Simulation summary

Within r²SCAN, a Zn atom (bonded to 4 O; to 3 O without the defect; 2.37 Å from the defect) at an O vacancy (charge +2; the missing O was bonded to 4 Zn; nearest metals Zn at 2.1 Å, Zn at 2.4 Å, Zn at 2.6 Å, Zn at 3.0 Å and Ga at 3.2 Å) in amorphous Ga-Zn-O with Ga:Zn = 1:5 (remark: not checked against measurements; a learned potential made the glass; includes a lasting rearrangement of the glass; without the cell's charged background, about 0.2 eV higher per unit of positive charge; with the core hole its sign may differ) is found to have an initial-state chemical shift of the Zn 1s binding energy from its mean in the defect-free film of 0.24 eV and a defect-induced initial-state shift in the Zn 1s binding energy of the same atom of 0.12 eV.
A Zn atom (with a share of the trapped electrons; neighbours O at 2.01, 2.04 and 2.09 Å; nearest metal In at 2.84 Å; 1.75 Å from the defect) at an O vacancy holding one H (charge -1; as H on metal; the missing O was bonded to 2 In and 2 Zn; nearest metals Zn at 1.8 Å, In at 1.8 Å, Zn at 2.3 Å, In at 2.3 Å and Zn at 3.3 Å) in amorphous In-Zn-O with In:Zn = 2:1 was studied in r²SCAN (remark: not checked against measurements; a learned potential made the glass; the structure isn't a minimum in HSE06; it may ionize in a larger cell; metals trap two of the electrons, and in HSE06 such forms are almost never as stable as charge +1; without the cell's charged background, about 0.2 eV higher per unit of positive charge; with the core hole its sign may differ), where its initial-state chemical shift of the Zn 1s binding energy from its mean in the defect-free film equals 0.71 eV and its defect-induced initial-state shift in the Zn 1s binding energy of the same atom equals 0.77 eV.
A Zn atom (bonded to 4 O; 2.39 Å from the defect) at interstitial H (charge -1; as H on metal; nearest metals Zn at 1.6 Å, In at 2.0 Å, Zn at 2.4 Å, Zn at 2.7 Å and Zn at 3.1 Å) in amorphous In-Zn-O with In:Zn = 1:1 was studied in r²SCAN (remark: not checked against measurements; a learned potential made the glass; usually not the lowest form at this charge; includes a lasting rearrangement of the glass; without the cell's charged background, about 0.2 eV higher per unit of positive charge; with the core hole its sign may differ), where its initial-state chemical shift of the Zn 1s binding energy from its mean in the defect-free film equals 0.01 eV and its defect-induced initial-state shift in the Zn 1s binding energy of the same atom equals 0.00 eV.
Within r²SCAN, a Zn atom (bonded to 4 O; 3.36 Å from the defect) at an O vacancy (charge 0; the missing O was bonded to 1 Ga and 2 Zn; nearest metals Ga at 1.5 Å, Zn at 1.7 Å, Zn at 2.2 Å, Zn at 3.1 Å and Zn at 3.2 Å) in amorphous 1:1:4 indium-gallium-zinc oxide (remark: not checked against measurements; a learned potential made the glass; with the core hole its sign may differ) is found to have an initial-state chemical shift of the Zn 1s binding energy from its mean in the defect-free film of -0.03 eV and a defect-induced initial-state shift in the Zn 1s binding energy of the same atom of -0.01 eV.
Within r²SCAN, a Zn atom (bonded to 5 O; 2.97 Å from the defect) at an O vacancy holding one H (charge -1; as H on metal; the missing O was bonded to 2 Ga and 1 Zn; nearest metals Ga at 1.7 Å, Zn at 2.0 Å, Ga at 2.5 Å, Zn at 3.0 Å and Ga at 3.1 Å) in amorphous Ga-Zn-O with Ga:Zn = 2:1 (remark: not checked against measurements; a learned potential made the glass; metals trap two of the electrons; without the cell's charged background, about 0.2 eV higher per unit of positive charge; with the core hole its sign may differ) is found to have an initial-state chemical shift of the Zn 1s binding energy from its mean in the defect-free film of -0.17 eV and a defect-induced initial-state shift in the Zn 1s binding energy of the same atom of -0.05 eV.
Within r²SCAN, a Zn atom (neighbours O at 1.92, 1.99, 2.04 and 2.16 Å; nearest metal In at 2.80 Å) in melt-quenched amorphous InGaZnO4 (quench rate 3 K/ps) (quenched structure 6, no defects) (remark: not checked against measurements; a learned potential made the glass) is found to have an initial-state chemical shift of the Zn 1s binding energy from its mean in the defect-free film of 0.26 eV.
A Zn atom (bonded to 4 O; 2.74 Å from the defect) at an O vacancy with one H 2.9 Å away (charge -1; as H on metal; the missing O was bonded to 3 Ga; the metals nearest to the vacant site are Ga at 1.5 Å, Ga at 1.6 Å, Ga at 2.1 Å, Ga at 3.1 Å and Ga at 3.5 Å) in amorphous Ga-Zn-O with Ga:Zn = 5:1 was studied in r²SCAN (remark: not checked against measurements; a learned potential made the glass; metals trap two of the electrons; without the cell's charged background, about 0.2 eV higher per unit of positive charge; with the core hole its sign may differ), where its initial-state chemical shift of the Zn 1s binding energy from its mean in the defect-free film equals 0.04 eV and its defect-induced initial-state shift in the Zn 1s binding energy of the same atom equals 0.05 eV.
A Zn atom (bonded to 5 O; 3.35 Å from the defect) at an O vacancy holding one H (charge -1; as H on metal; the missing O was bonded to 3 Zn; nearest metals Zn at 1.7 Å, Zn at 1.7 Å, Zn at 2.8 Å, Zn at 3.1 Å and In at 3.1 Å) in amorphous In-Zn-O with In:Zn = 1:2 was studied in r²SCAN (remark: not checked against measurements; a learned potential made the glass; it may ionize in a larger cell; metals trap two of the electrons, and in HSE06 such forms are almost never as stable as charge +1; includes a lasting rearrangement of the glass; without the cell's charged background, about 0.2 eV higher per unit of positive charge; with the core hole its sign may differ), where its initial-state chemical shift of the Zn 1s binding energy from its mean in the defect-free film equals -0.32 eV and its defect-induced initial-state shift in the Zn 1s binding energy of the same atom equals -0.28 eV.
Within r²SCAN, a Zn atom (bonded to 4 O; 3.40 Å from the defect) at an O vacancy (charge 0; the missing O was bonded to 2 Ga and 1 Zn; nearest metals Zn at 1.4 Å, Ga at 1.7 Å, Ga at 3.0 Å, Ga at 3.1 Å and Ga at 3.4 Å) in amorphous Ga-Zn oxide (Ga:Zn = 1:1) (remark: not checked against measurements; a learned potential made the glass; with the core hole its sign may differ) is found to have an initial-state chemical shift of the Zn 1s binding energy from its mean in the defect-free film of -0.36 eV and a defect-induced initial-state shift in the Zn 1s binding energy of the same atom of 0.26 eV.
A Zn atom (bonded to 4 O; 2.38 Å from the defect) at interstitial H (charge +1; as a hydroxyl; nearest metals Zn at 2.4 Å, Ga at 2.5 Å, Ga at 2.5 Å, In at 2.7 Å and In at 2.8 Å) in amorphous 1:4:1 indium-gallium-zinc oxide was studied in r²SCAN (remark: not checked against measurements; a learned potential made the glass; without the cell's charged background, about 0.2 eV higher per unit of positive charge; with the core hole its sign may differ), where its initial-state chemical shift of the Zn 1s binding energy from its mean in the defect-free film equals -0.04 eV and its defect-induced initial-state shift in the Zn 1s binding energy of the same atom equals 0.28 eV.
Within r²SCAN, a Zn atom (bonded to 4 O; 3.25 Å from the defect) at an O vacancy holding one H (charge +1; as H on metal; the missing O was bonded to 1 Ga and 3 Zn; nearest metals Zn at 1.7 Å, Zn at 2.3 Å, Zn at 2.5 Å, Zn at 2.6 Å and Ga at 3.3 Å) in amorphous Ga-Zn oxide (Ga:Zn = 1:2) (remark: not checked against measurements; a learned potential made the glass; includes a lasting rearrangement of the glass; without the cell's charged background, about 0.2 eV higher per unit of positive charge; with the core hole its sign may differ) is found to have an initial-state chemical shift of the Zn 1s binding energy from its mean in the defect-free film of -0.15 eV and a defect-induced initial-state shift in the Zn 1s binding energy of the same atom of 0.28 eV.
A Zn atom (bonded to 4 O; 3.90 Å from the defect) at interstitial H (charge +1; as a hydroxyl; nearest metals Ga at 2.5 Å, In at 2.5 Å, Ga at 2.8 Å, Zn at 2.9 Å and In at 2.9 Å) in amorphous In-Ga-Zn oxide (In:Ga:Zn = 2:1:3) was studied in r²SCAN (remark: not checked against measurements; a learned potential made the glass; without the cell's charged background, about 0.2 eV higher per unit of positive charge; with the core hole its sign may differ), where its initial-state chemical shift of the Zn 1s binding energy from its mean in the defect-free film equals 0.26 eV and its defect-induced initial-state shift in the Zn 1s binding energy of the same atom equals 0.10 eV.
Within r²SCAN, a Zn atom (bonded to 3 O; to 4 O without the defect; 2.96 Å from the defect) at interstitial H (charge -1; as H on metal; nearest metals Zn at 1.6 Å, Zn at 1.9 Å, In at 2.2 Å, Zn at 3.0 Å and Zn at 3.1 Å) in amorphous In-Zn-O with In:Zn = 1:3 (remark: not checked against measurements; a learned potential made the glass; usually not the lowest form at this charge; without the cell's charged background, about 0.2 eV higher per unit of positive charge; with the core hole its sign may differ) is found to have an initial-state chemical shift of the Zn 1s binding energy from its mean in the defect-free film of 1.04 eV and a defect-induced initial-state shift in the Zn 1s binding energy of the same atom of 0.30 eV.
A Zn atom (bonded to 4 O; 3.33 Å from the defect) at an O vacancy with one H 2.2 Å away (charge -1; as H on metal; the missing O was bonded to 2 In and 1 Zn; the metals nearest to the vacant site are Zn at 1.7 Å, In at 2.0 Å, In at 2.4 Å, Zn at 2.9 Å and Ga at 3.5 Å) in amorphous 2:1:2 indium-gallium-zinc oxide was studied in r²SCAN (remark: not checked against measurements; a learned potential made the glass; metals trap two of the electrons, and in HSE06 such forms are almost never as stable as charge +1; without the cell's charged background, about 0.2 eV higher per unit of positive charge; with the core hole its sign may differ), where its initial-state chemical shift of the Zn 1s binding energy from its mean in the defect-free film equals 0.41 eV and its defect-induced initial-state shift in the Zn 1s binding energy of the same atom equals 0.28 eV.
Within r²SCAN, a Zn atom (bonded to 5 O; 3.53 Å from the defect) at interstitial H (charge -1; as a hydroxyl; nearest metals Ga at 2.5 Å, Ga at 2.5 Å, In at 2.6 Å, In at 2.7 Å and In at 2.8 Å) in amorphous 4:1:1 indium-gallium-zinc oxide (remark: not checked against measurements; a learned potential made the glass; the structure isn't a minimum in HSE06; metals trap two of the electrons, and in HSE06 such forms are almost never as stable as charge +1; without the cell's charged background, about 0.2 eV higher per unit of positive charge; with the core hole its sign may differ) is found to have an initial-state chemical shift of the Zn 1s binding energy from its mean in the defect-free film of 0.17 eV and a defect-induced initial-state shift in the Zn 1s binding energy of the same atom of 0.14 eV.
A Zn atom (bonded to 4 O; 3.64 Å from the defect) at an O vacancy holding one H (charge -1; as H on metal; the missing O was bonded to 1 In and 3 Zn; nearest metals Zn at 1.7 Å, Zn at 1.9 Å, In at 2.1 Å, Zn at 2.6 Å and Zn at 2.9 Å) in amorphous In-Zn-O with In:Zn = 1:5 was studied in r²SCAN (remark: not checked against measurements; a learned potential made the glass; it may ionize in a larger cell; metals trap two of the electrons, and in HSE06 such forms are almost never as stable as charge +1; without the cell's charged background, about 0.2 eV higher per unit of positive charge; with the core hole its sign may differ), where its initial-state chemical shift of the Zn 1s binding energy from its mean in the defect-free film equals 0.07 eV and its defect-induced initial-state shift in the Zn 1s binding energy of the same atom equals -0.07 eV.
Within r²SCAN, a Zn atom (bonded to 4 O; 3.02 Å from the defect) at two interstitial H from a split H2 (charge 0; as one H on metal and a hydroxyl; the metals nearest to either H are Zn at 1.6 Å, Zn at 2.5 Å, In at 2.6 Å, In at 2.6 Å and In at 2.8 Å) in amorphous 1:1:2 indium-gallium-zinc oxide (remark: not checked against measurements; a learned potential made the glass; with the core hole its sign may differ) is found to have an initial-state chemical shift of the Zn 1s binding energy from its mean in the defect-free film of -0.09 eV and a defect-induced initial-state shift in the Zn 1s binding energy of the same atom of -0.17 eV.
A Zn atom (bonded to 4 O; 2.33 Å from the defect) at interstitial H (charge -1; as a hydroxyl; nearest metals Zn at 2.3 Å, Ga at 2.5 Å, In at 2.7 Å, In at 3.0 Å and Ga at 3.1 Å) in amorphous In-Ga-Zn oxide (In:Ga:Zn = 2:3:1) was studied in r²SCAN (remark: not checked against measurements; a learned potential made the glass; it may ionize in a larger cell; metals trap two of the electrons, and in HSE06 such forms are almost never as stable as charge +1; includes a lasting rearrangement of the glass; without the cell's charged background, about 0.2 eV higher per unit of positive charge; with the core hole its sign may differ), where its initial-state chemical shift of the Zn 1s binding energy from its mean in the defect-free film equals -0.07 eV and its defect-induced initial-state shift in the Zn 1s binding energy of the same atom equals 0.03 eV.
Within r²SCAN, a Zn atom (bonded to 4 O; 2.28 Å from the defect) at interstitial H (charge -1; as a hydroxyl; nearest metals Zn at 2.3 Å, Ga at 2.6 Å, In at 2.7 Å, In at 2.7 Å and In at 2.8 Å) in amorphous 1:2:1 indium-gallium-zinc oxide (remark: not checked against measurements; a learned potential made the glass; metals trap two of the electrons, and in HSE06 such forms are almost never as stable as charge +1; includes a lasting rearrangement of the glass; without the cell's charged background, about 0.2 eV higher per unit of positive charge; with the core hole its sign may differ) is found to have an initial-state chemical shift of the Zn 1s binding energy from its mean in the defect-free film of 0.11 eV and a defect-induced initial-state shift in the Zn 1s binding energy of the same atom of 0.26 eV.
A Zn atom (bonded to 4 O; 3.52 Å from the defect) at an O vacancy (charge 0; the missing O was bonded to 4 In; nearest metals In at 1.9 Å, In at 2.3 Å, In at 2.6 Å, In at 2.6 Å and In at 2.8 Å) in amorphous 3:1:1 indium-gallium-zinc oxide was studied in r²SCAN (remark: not checked against measurements; a learned potential made the glass; it may ionize in a larger cell; with the core hole its sign may differ), where its initial-state chemical shift of the Zn 1s binding energy from its mean in the defect-free film equals -0.14 eV and its defect-induced initial-state shift in the Zn 1s binding energy of the same atom equals -0.04 eV.
Within r²SCAN, a Zn atom (bonded to 4 O; 3.01 Å from the defect) at an O vacancy holding one H (charge +1; as H on metal; the missing O was bonded to 3 In and 1 Zn; nearest metals Zn at 1.9 Å, In at 2.1 Å, In at 2.2 Å, In at 2.8 Å and Zn at 3.0 Å) in amorphous 5:1:3 indium-gallium-zinc oxide (remark: not checked against measurements; a learned potential made the glass; without the cell's charged background, about 0.2 eV higher per unit of positive charge; with the core hole its sign may differ) is found to have an initial-state chemical shift of the Zn 1s binding energy from its mean in the defect-free film of 0.21 eV and a defect-induced initial-state shift in the Zn 1s binding energy of the same atom of 0.01 eV.